DFT results

DFT (PBEsol) predicts that a nanosheet of Ge1 S2 Sn1 Te2 has a unit-cell parameter a of 3.629 angstrom, a unit cell dimension b of 6.153 angstrom, a nearest-neighbor distance averaged over all atoms of 2.636 angstrom, a separation of the outermost nuclei along the surface normal of 3.798 angstrom and a mean interatomic distance between tellurium and its 3 nearest neighbouring atoms of 3.053 angstrom. MACE-MPA-0+D3(BJ) (machine-learned potential) gives rubidium zinc chloride (RbZnCl3) [P6_3/mmc] a mean atomic volume of 25.6 Å³/atom.